Simulation summary

Calculations on the saddle point for the gas-phase IrCl3 + Zn(C2H5)2 → Ir(C2H5)Cl2 + Zn(C2H5)Cl ligand-exchange reaction (S = 1 pathway) with ωB97X-D3(BJ) yield a Ir-Cl distance (breaking bond) of 2.29 Å, a Ir-Cl Mayer bond order (breaking bond) of 0.83, a Zn-C distance (breaking bond) of 2.14 Å, a Zn-C Mayer bond order (breaking bond) of 0.47, a Ir-C distance (forming bond) of 2.11 Å and a Ir-C Mayer bond order (forming bond) of 0.68.